Simulation summary

Q: What does LDA give for tetragonal Pd2PtTi (space group P4/mmm, #123) (using the HfPtPd2 cell parameters)?
A: The lowest zone-center optical phonon frequency (negative if imaginary) is 99.76 1/cm.

Q: What does PET-OMat-S (machine-learned potential) give for InGaAl2P2Sb2 (space group P2)?
A: The lowest zone-center optical phonon frequency (negative if imaginary) is 54.75 1/cm.

Q: What does SevenNet-0 (machine-learned potential) give for V6RhPd (space group Pm-3)?
A: The lowest zone-center optical phonon frequency (negative if imaginary) is 116.7 1/cm.

Q: What does HSE06 give for BaMg2AgAl (space group I4mm)?
A: The lowest zone-center optical phonon frequency (negative if imaginary) is 76.64 1/cm.

Task: estimate the vdW-DF-cx result for tetragonal Au2CdSe4Sn (space group I-42m, #121).
Answer: lowest zone-center optical phonon frequency (negative if imaginary) -37.89 1/cm

Q: What does r²SCAN give for InB3SbAs3 (space group Pm)?
A: The lowest zone-center optical phonon frequency (negative if imaginary) is 33.61 1/cm.

Q: What does r²SCAN give for orthorhombic CMo (space group Cmcm, #63) (pressure: 8 GPa)?
A: The lowest zone-center optical phonon frequency (negative if imaginary) is 135.6 1/cm.

Q: What does GFN1-xTB (tight binding) give for trigonal OTi6 (space group P-31m, #162)?
A: The lowest zone-center optical phonon frequency (negative if imaginary) is 158.7 1/cm.

Q: What does PET-MAD-S 1.6 (machine-learned potential) give for orthorhombic Ge3SiSn4 (space group Pmm2, #25)?
A: The lowest zone-center optical phonon frequency (negative if imaginary) is 36.36 1/cm.

Task: estimate the r²SCAN result for tetragonal AgAu4Ba2Sb3 (space group P-4m2, #115).
Answer: lowest zone-center optical phonon frequency (negative if imaginary) -31.17 1/cm

Task: estimate the PET-OMAD-S (machine-learned potential) result for tetragonal AlPbRe (space group P4/nmm, #129).
Answer: lowest zone-center optical phonon frequency (negative if imaginary) 43.76 1/cm

Task: estimate the r²SCAN result for tetragonal Ir5Ni (space group P4/mmm, #123) ((110) plane strained biaxially by +1%).
Answer: lowest zone-center optical phonon frequency (negative if imaginary) 74.46 1/cm

Task: estimate the HSE06 result for rhombohedral AuF6Fe (space group R-3, #148) ((10-10) plane strained biaxially by +1.6%).
Answer: lowest zone-center optical phonon frequency (negative if imaginary) 75.79 1/cm

Task: estimate the PET-OMat-S (machine-learned potential) result for tetragonal Ag2GeTe4Zn (space group I-42m, #121).
Answer: lowest zone-center optical phonon frequency (negative if imaginary) 33.67 1/cm

Task: estimate the PBEsol result for monoclinic F2NbO8TaZr2 (space group P2, #3) ((001) plane strained biaxially by +0.75%).
Answer: lowest zone-center optical phonon frequency (negative if imaginary) 96.99 1/cm

Q: What does optPBE-vdW give for rhombohedral Ga2SeTe2 (space group R-3m, #166)?
A: The lowest zone-center optical phonon frequency (negative if imaginary) is -95.22 1/cm.